compound, space group, system, theory, remark, result, experimental value
CuIn2SbS2, #119, -, DFT-PBEsol, -, bulk modulus K 59 GPa, -
ruthenium sulfide (RuS2), #58, -, MACE-MPA-0 (machine-learned potential), -, heat of formation -0.51 eV atom⁻¹, RuS2 (Pa-3): formation enthalpy -49.2 kcal/mol (298 K)
ε-TaN, #189, +1% biaxial strain in the (0001) plane, DFT-PBEsol, doubtful, electronic DOS in a window of about ±0.2 eV centered on the Fermi energy 0.099 states/eV per atom, -
Ba2Ca3As2O2, #139, -, DFT-PBEsol, -, volume 24.0 Å^3/atom, -
NaSbP2, #227, -, DFT-PBEsol, -, electronic DOS in a window of about ±0.2 eV centered on the Fermi energy 0.865 states/eV per atom, -
magnesium mercury telluride (MgHg2Te3), #156, -, PBE+D3, doubtful: it includes the strain energy of another functional's geometry, heat of formation -0.33 eV atom⁻¹, -
rhombohedral Ni3Se2, #155, "-1.5% biaxial strain in the (0001) plane, other dimensions held", CHGNet 0.3.0 (machine-learned potential), -, softest optical mode frequency at q = 0 (negative if unstable) 98.63 cm^-1, -
GaBSb2, R3m, at 3 GPa, DFT-r2SCAN, -, lattice parameter a 3.963 Å; c lattice constant 19.81 Å; theoretical density 5.991 g/cc; mean NN distance 2.361 Å; average Ga-site bond length (4 nearest neighbors) 2.537 Å, -
gallium aluminum nitride (Ga5AlN6), #146, -, r²SCAN+rVV10, -, heat of formation -0.87 eV atom⁻¹, -
iron telluride (FeTe), -, "two-dimensional (2D) nanosheet, on the lattice of FeSe", DFT-r2SCAN, -, calculated bandgap 0.00 eV, -
Ni2GeSi, #26, -, WC, -, electronic DOS in a window of about ±0.2 eV centered on the Fermi energy 0.302 states/eV per atom, -
intermetallic Ni2Al, #164, "+4.5% uniaxial strain along [11-20], other dimensions held", DFT-PBEsol, -, electronic DOS in a window of about ±0.2 eV centered on the Fermi energy 0.618 states/eV per atom; E_strain 21.22 meV per atom; uniaxial stress σ (positive in tension) 12.98 GPa, -